Computed values

Formula & Symmetry & System & Theory & Remark & Result \\
\hline
copper (Cu) & Fm-3m & decohesion at a (111) layer of molybdenum atoms substituting for copper, Mo at the cleaved surface after relaxation, Mo areal density 4.52 nm⁻², i.e. 1 per 4 in-plane primitive cells, uncharged cell, interlayer spacing 2.06 Å at the cut & r2SCAN meta-GGA & - & QTAIM atomic charge q(Mo) 0.47 e; closest Mo-Cu contact 2.541 Å; vertical position of Mo with respect to the outermost host atom (positive outward) 0.27 Å; atomic magnetic moment of molybdenum 1.92 Bohr magnetons \\
yttrium-substituted tetragonal ZrO2 (P42/nmc) with a cation doping level of 6.25%, a compensating vacancy concentration of 1.56% of O sites and sequential dopant filling of adjacent cation layers parallel to (010) of the ferroelectric phase & - & no external stress, supercell composition Zr30Y2O63 & r²SCAN+rVV10 & - & mean electronic dielectric constant 5.03 \\
Zn in place of one Mo atom 4.6 Å below the Si-terminated hexagonal MoSi2(10-11) surface & - & - & rev-vdW-DF2 & this method missed its lab check on pure metals & energy to replace one molybdenum atom with zinc using the elemental solids as reservoirs 3.33 eV \\
polar orthorhombic (Pca21) Hf0.5Zr0.5O2 & - & in-plane cell vectors of the polar phase's (001) plane scaled by -1% biaxial strain, own orientation of lowest energy, one special quasi-random Hf16Zr16O64 cell & r²SCAN+rVV10 & - & average QTAIM atomic charge of Hf 2.73 e; average QTAIM atomic charge of Zr 2.69 e; average QTAIM atomic charge of O -1.35 e \\
supported Ti_3 cluster on a single layer of WSe2 & - & non-reacted adsorption configuration & r²SCAN+rVV10 & this method missed its lab check; rests on an intact structure that is metastable against reacting with the surface & energy of the heaped or upright form less the flat-lying form 1.95 eV \\
monoclinic HfO2, space group P21/c, doped with lanthanum (6.25% of cation sites) and containing 1.56% compensating oxygen vacancies & - & zero pressure, one Hf30La2O63 SQS & r²SCAN+rVV10 & - & average Born effective charge of La 4.30 e; average Born effective charge of Hf 5.12 e; average Born effective charge of O -2.57 e \\
palladium (Pd) & Fm-3m & Cd impurity on the (111) surface, unreconstructed stepped (332) surface, 12.7 Å wide terraces, close-packed B steps with triangular microfacets, one first-layer Pd at the terrace center replaced by Cd every 8.2 Å parallel to the step & DFT (PBEsol) & converged only to about 0.04 eV & WF shift vs. the pristine surface -0.04 eV \\
β-trisilicon tetranitride & - & C–H defect pair (C_{Si}–H_{i}), charge -1, Cs symmetry, local vibrational mode: the 4th highest of 4 found about its light atoms, in a phonon gap & r2SCAN meta-GGA & its lab check passed, but had no case like this; the defect has a further local mode, which wasn't calculated; may lie within the host's longitudinal optical band & harmonic wavenumber ν̃ 755 cm^-1 \\
amorphous Ga-Zn-O with Ga:Zn = 1:2 & - & O atom (bonded to 1 Ga and 3 Zn; 3.32 Å from the defect) at an O vacancy (charge +2; the missing O was bonded to 2 Ga and 2 Zn; nearest metals Zn at 1.6 Å, Zn at 2.1 Å, Ga at 2.4 Å, Ga at 2.9 Å and Zn at 3.1 Å) & r2SCAN meta-GGA & such values missed their lab check; a learned potential made the glass; includes a lasting rearrangement of the glass & NQCC C_Q for ¹⁷O 2.36 MHz; asymmetry ηQ of the quadrupole coupling tensor 0.45 \\
hydrogenated amorphous silicon carbonitride (SiCN:H) with 39% H (modelled as Si36N22C28H54) & - & reaction Si-N + NH3 → Si-NH2 + H-N of one molecule with one Si-N bond, at one 1.77 Å bond picked for a low transition state, with the attacked Si bonded to 2 N and 2 C, and the leaving N to 1 H and 2 Si at angles of 116° and 118° to the bond & rev-vdW-DF2 on r²SCAN+rVV10 geometries & barely checked against measurements; the glass is a bond-switching model; probably about 0.2 eV too low, to judge by coupled cluster on molecules & reaction barrier measured from the free molecule and the empty glass 0.78 eV; activation energy relative to the molecule's lowest-energy state next to the bond 1.23 eV \\
otherwise clean Si(001)-2×1 with one Ge atom substituted at the nearest equivalent top-layer site that is not bonded to the site & - & reaction Cl* + H* → HCl(g) (recombinative desorption) at neighbouring atoms of two dimers in one row (Si-Cl and Si-H), slab model with a 2.36 nm² lateral cell & r²SCAN+rVV10 & not checked against measurements & energy of reaction to the separated products 2.64 eV \\
Al5W & P6322 & off-stoichiometric, +0.2 at.% W & r²SCAN + dilute-defect thermodynamics & this method missed its lab check on diffusion in compounds; a lower path may exist; may depend on the cell's size & effective activation energy for W interstitial-mediated diffusion in the basal plane at 300 °C (formation + migration) 6.02 eV \\
gaseous NCCHO & - & 10 Pa in 100 Pa of N2 & unimolecular rate theory on CCSD(T)//PBE0-D3(BJ) & the same calculation in ωB97M-V missed its lab check on main-group rates; faster routes may be missing & log10 of the total rate of unimolecular breakdown in one step, in s⁻¹, at 100 °C -24.5; log10 of the total rate of unimolecular breakdown in one step, in s⁻¹, at 200 °C -16.7; log10 of the total rate of unimolecular breakdown in one step, in s⁻¹, at 300 °C -11.6; log10 of the total rate of unimolecular breakdown in one step, in s⁻¹, at 400 °C -8.1; T at which k_uni,tot = 0.01 s⁻¹ (one-step decomposition) 710 °C \\
dissociation of adsorbed SiF4 into adsorbed SiF3 and an adsorbed F atom on Si-terminated MnP-type RhSi(011) (axes b < a < c) & - & - & harmonic transition-state theory on r²SCAN+rVV10//rev-vdW-DF2 & the same calculation in rev-vdW-DF2 missed its lab check on barriers & log10(k1/s⁻¹), forward step, T = 200 °C 4.8; log10(k1/s⁻¹), forward step, T = 300 °C 6.0; log10(k1/s⁻¹), forward step, T = 400 °C 6.9; log₁₀(k_−1/s⁻¹), reverse step, per site with θ = 1 for each reacting adsorbate, T = 300 °C -3.0; log10 of the reaction probability per gas-surface collision at 300 °C -6.4 \\
amorphous In-Ga-Zn oxide (In:Ga:Zn = 2:1:2) & - & In atom (bonded to 5 O; 3.22 Å from the defect) at an O vacancy holding one H (charge +1; as H on metal; the missing O was bonded to 3 In and 1 Zn; nearest metals Zn at 1.8 Å, In at 2.2 Å, In at 2.4 Å, In at 2.6 Å and In at 3.2 Å) & r2SCAN meta-GGA & not checked against measurements; a learned potential made the glass; without the cell's charged background, about 0.2 eV higher per unit of positive charge; with the core hole its sign may differ & initial-state indium 1s core-electron binding energy minus its mean value in the film without defects -0.07 eV; initial-state contribution to the In 1s binding energy shift, referenced to the same atom with no defect present 0.13 eV \\
clean (110) surface of molybdenum & - & reaction MoO2Cl2 → MoOCl2* + O* at a full inhibitor layer of butanal (bound by butanal → C4H7O* + ½ H2; 5.9 per nm²), less one molecule per cell,, 1.54 nm² of surface per supercell & r²SCAN+rVV10 & the inhibitors move aside, over an unknown barrier & Bader partial charge on the reacting O atom in the transition-state structure -1.11 e \\
substrate-free Hf0.5Zr0.5O2 film with a thickness of 4 cation layers, cut parallel to the (101) plane of the polar Pca21 crystal & - & bare faces, alternately stacked Hf and Zr planes, polar direction parallel to c & HSE06 on r²SCAN+rVV10 geometries & this method missed its lab check; the k-mesh can miss a band edge & ionization energy (IE) from the bulk VBM at the face with positive polarization charge 6.59 eV; ionisation potential from the bulk valence band maximum at the negatively polarised face 7.60 eV \\
the reaction Ti(C6H6)* → Ti(cyclo[CCHCHCHCHCH])* + H* on Al-terminated γ-TiAl(110) & - & - & harmonic transition-state theory on optB88-vdW//rev-vdW-DF2 & the same calculation in rev-vdW-DF2 missed its lab check on barriers & log10(k1/s⁻¹), forward step, T = 200 °C -5.5; log10(k1/s⁻¹), forward step, T = 300 °C -2.4; log10(k1/s⁻¹), forward step, T = 400 °C -0.1; log₁₀(k_−1/s⁻¹), reverse step, per site with θ = 1 for each reacting adsorbate, T = 300 °C 0.6 \\
Pca2₁ Hf0.5Zr0.5O2 with 6.25% Ge on the cation sites & - & (111) layer under equibiaxial strain of +1%, one Hf15Zr15Ge2O64 special quasi-random cell, domain-wall-free switching through Pbcm with oxygen displaced across the cation layers & r²SCAN+rVV10 & - & mean anion–cation relative displacement 0.817 Å; path-averaged effective charge of an anion -2.04 e \\
substrate-free ZrO2 film with a thickness of 6 cation layers, cut parallel to the (100) plane of the polar Pca21 crystal & - & P ∥ c, 2 × (O → 2 F) per face, 26 Å² cell & r²SCAN+rVV10 & the same calculation in HSE06 missed its lab check; the k-mesh can miss a band edge & ionization energy from the bulk VBM averaged over both surfaces 9.37 eV \\
unmodified (001) face of monoclinic-phase HfO2 & - & etch step Br2(g) → Br (on 1 Hf and 1 O) + Br (on 2 Hf) (Br2 breaking its Br-Br bond), periodic surface cell, 1.06 nm² in area & ωB97M-V//r²SCAN+rVV10 & not checked against measurements; the surface is metastable, as it has a lower form & initial-state adsorption energy E_ads (negative values indicate binding) -1.16 eV; energy of the product relative to the separated reactants -1.54 eV \\
dissociative attachment of a free electron to SiFBr (gas phase, products SiF⁻ and Br) & - & - & CCSD(T)//ωB97X-D3(BJ) & not checked against measurements & thermochemical threshold at 0 K 3.04 eV \\
binding of F⁻ to [TiF2(H2O)4]²⁺ in aqueous solution to form [TiF3(H2O)3]⁺ and H2O & - & - & r²SCAN-D4/SMD//B3LYP-D4 with no outer waters & the same calculation in ωB97M-V/SMD missed its lab check; the method's mean absolute error on like measurements is 8.8 log units & log₁₀ K_bind (25 °C) 32.8 \\
amorphous In-Ga-O with In:Ga = 1:1 & - & O atom (bonded to 2 In and 1 Ga; 3.18 Å from the defect) at interstitial H (charge -1; as a hydroxyl; nearest metals In at 2.4 Å, Ga at 2.5 Å, In at 2.5 Å, In at 2.7 Å and Ga at 3.0 Å) & r2SCAN meta-GGA & not checked against measurements; a learned potential made the glass; metals trap two of the electrons, and in HSE06 such forms are almost never as stable as charge +1; includes a lasting rearrangement of the glass; without the cell's charged background, about 0.2 eV higher per unit of positive charge; with the core hole its sign may differ & initial-state oxygen 1s core-electron binding energy minus its mean value in the film without defects -0.61 eV; initial-state contribution to the O 1s binding energy shift, referenced to the same atom with no defect present -0.43 eV \\
wz-Al0.67Sc0.33N with a cation-site Y concentration of 16.7% & - & (0001) growth plane, +3% biaxial strain, disorder represented by a single quasi-random Al24Sc16Y8N48 supercell & DFT (PBEsol) & not checked against measurements & lattice constant a 3.515 Å; c 4.685 Å \\
bare TiN(100) surface & - & C atom (bonded to O and Ru; one of 2 alike) of intact adsorbed tricarbonyl(1,3-cyclohexadiene)ruthenium, adsorption density 0.86 nm⁻² & r²SCAN+rVV10 & - & bond distance R(C–O) 1.18 Å; bond distance R(C–Ru) 1.88 Å; height relative to the topmost heavy atom of the surface before adsorption 2.5 Å \\
a-SiOCN containing 11 at.% H (Si40O40N18C10H14 cell) & - & reaction Si-N + NH3 → Si-NH2 + H-N of one molecule with one Si-N bond, for one 1.77 Å bond taken as typical, with N (3-fold coordinated by Si, at 107° and 122° to the bond) displaced from the attacked Si (coordinated to 1 O, 2 N and 1 C) & transition-state theory on r²SCAN+rVV10 & not checked against measurements; the glass is a bond-switching model; other bonds change too; includes the molecule's move from another atom, where it may react more easily; leaves out any barrier to the bond's final parting; no tunnelling or back reaction & log10 of the frequency factor in s⁻¹ at 25 °C, zero-point term included 15.3; log₁₀ of the elementary-step rate constant in s⁻¹ once the molecule has reached the bond, at 400 °C -0.8; log10 of the frequency factor in s⁻¹ at 400 °C, zero-point term included 14.2; log₁₀ of the elementary-step rate constant in s⁻¹ once the molecule has reached the bond, at 900 °C 5.3; log10 of the frequency factor in s⁻¹ at 900 °C, zero-point term included 13.9 \\
InGaZnO4 (amorphous, low density, 5.24 g/cm³) & - & 10 O atoms (those within 4 Å of the defect) at an O vacancy (charge 0; the missing O was bonded to 1 In and 2 Zn; nearest metals Zn at 1.6 Å, In at 1.8 Å, Zn at 2.1 Å, Zn at 3.8 Å and In at 4.0 Å) & r2SCAN meta-GGA & not checked against measurements; a learned potential made the glass & average initial-state O 1s core-level binding energy shift relative to the same atoms in the defect-free structure 0.05 eV \\
two-atom system of uncharged Ne and Si in free space & - & lowest electronic state obtained, classical binary collision, repulsive part of the potential only, energy in the centre-of-mass frame & scalar-relativistic CCSD(T) & not checked against measurements & σMT(E = 100 eV) 2.20 Å²; σMT(E = 300 eV) 1.27 Å²; σMT(E = 1000 eV) 0.519 Å²; σMT(E = 3000 eV) 0.207 Å² \\
gas-phase reaction Se(NiPr2)2 → Se(NHiPr)(NiPr2) + propene & - & - & transition-state theory on ωB97M(2)//PBE0-D3(BJ) & not checked against measurements & log10 of the high-pressure-limit rate constant in s⁻¹ at 200 °C -17.0; log10 of the high-pressure-limit rate constant in s⁻¹ at 300 °C -11.7; log10 of the high-pressure-limit rate constant in s⁻¹ at 400 °C -8.0 \\
bare α-Al2O3(0001) & - & etch step CHF3(g) → CF2 (near the surface, with no covalent bond to it) + F (on 1 Al) + H (on 1 O) (CHF3 breaking its C-F bond), 1.37 nm² cell & transition-state theory on HSE06-D3(BJ)//r²SCAN+rVV10 & not checked against measurements & common logarithm of the reaction frequency per free site in s⁻¹ at 250 °C, gas supplied at 1 Torr 2.8; common logarithm of the reaction frequency per free site in s⁻¹ at 600 °C, gas supplied at 1 Torr 2.5; common logarithm of the elementary-step rate constant in s⁻¹ at 25 °C, referenced to the adsorbed state 3.4; common logarithm of the elementary-step rate constant in s⁻¹ at 250 °C, referenced to the adsorbed state 7.3; common logarithm of the elementary-step rate constant in s⁻¹ at 600 °C, referenced to the adsorbed state 9.5 \\
gas-phase dissociative ionization e⁻ + In(EtCp)Me → InMe + EtCp⁺ + 2 e⁻ & - & - & PBE0-D3(BJ)//ωB97X-D3(BJ) & not checked against measurements; a ground state's spin is unsure & thermochemical threshold at 0 K 8.95 eV \\